With LDA, we obtain for polar orthorhombic (Pca21) HfO2 with N on 3.12% of the anion sites and compensating vacancies on 1.56% of the O sites ((111) film at -2% biaxial strain, Hf32O61N2 cell, single domain, axis 1 the long one and 3 along the polarization as counted from fluorite) (remark: not checked against measurements) a piezoelectric constant d33,f of a clamped film (along its normal) of -1.87 pm/V.
Calculations on the conversion of the SiIOC(CH3)(CHC(CH3)(O)) adsorbate to acetylacetonate and SiI adspecies at the Si-terminated (011) face of PtSi (Miller indices for a unit cell with b < a < c) (acac: acetylacetonate) with RPBE//rev-vdW-DF2 (remark: not checked against measurements) yield a reaction energy (each species adsorbed separately) of 0.38 eV.
With LAK on r2SCAN geometries, we obtain for an O atom (bonded to 2 Ga and 1 Zn; 2.82 Å from the defect) at interstitial H (charge +1; as a hydroxyl; nearest metals Ga at 2.4 Å, Zn at 2.5 Å, Zn at 2.7 Å, Zn at 2.7 Å and Zn at 3.2 Å) in a-InGaZnO4 (low density, 4.75 g/cc) (remark: such values missed their lab check; a learned potential made the glass) a quadrupole coupling C_Q of ¹⁷O of 4.68 MHz.
Calculations on the gas-phase ion-pair formation e⁻ + RuFCl3 → RuCl3⁺ + F⁻ + e⁻ with PBE0-D3(BJ)//ωB97X-D3(BJ) (remark: not checked against measurements; a ground state's spin is unsure) yield a thermochemical threshold energy at 0 K of 9.39 eV.
Calculations on gaseous Nb(SH)⁺ (quartet, cation of: (sulfanyl)niobium) with ωB97X-D3(BJ) yield a zero-point energy of 0.224 eV.
With transition-state theory on HSE06-D3(BJ)//r2SCAN+rVV10, we obtain for tris(dimethylamino)(methyl)silane adsorbed on amorphous HfO2 with 6.7 OH per nm² (1.19 nm² cell, gas at 10 Pa) (remark: not checked against measurements; one patch of a glass that a learned potential made) a log10 of the equilibrium fractional coverage by the intact molecule, ignoring reactions (250 °C) of -3.7.
Calculations on Y on Si's site in diamond cubic Si (Fd-3m) (charge +1, Y relaxed off the site, no free-carrier scattering, 1e20 defects/cm³) with HSE06 (partly with r2SCAN force constants) + T-matrix and Boltzmann transport (remark: the same calculation in r2SCAN missed its lab check on dopants that give free carriers; rough, as its electronic state depends on the k-points) yield a mean phonon-defect scattering rate from the mass change alone (1 THz) of 0.14 ns⁻¹, a mean phonon-defect scattering rate from the mass change alone (1.5 THz) of 0.86 ns⁻¹, a mean phonon-defect scattering rate from the mass change alone (2 THz) of 3.9 ns⁻¹, a mean phonon-defect scattering rate from the mass change alone (3 THz) of 110 ns⁻¹, a mean phonon-defect scattering rate from the mass change alone (4 THz) of 92 ns⁻¹ and a mean phonon-defect scattering rate from the mass change alone (6 THz) of 49 ns⁻¹.
Calculations on an isolated La⁰–Bi⁰ atom pair (most stable electronic state found, E = 0 for the dissociated atoms) with scalar-relativistic Hartree-Fock (remark: not checked against measurements) yield an interaction energy (0.9 Å apart) of 630.4 eV, an interaction energy (1 Å apart) of 407.8 eV and an interaction energy (1.1 Å apart) of 270.5 eV.